DFT results

Rh at an interstitial site in c-silicon (charge +1, spin 1, about Td symmetry, nucleus: Si with 4 Si at 2.33 to 2.35 Å, 4.82 Å from the atom with the most spin, mean of 4 alike) was studied in r2SCAN on HSE06 geometries (remark: the isotropic part lacks core polarization), where its isotropic ²⁹Si hyperfine coupling a equals 2.83 MHz and its axial ²⁹Si hyperfine coupling b (A∥ = a + 2b) equals 0.26 MHz.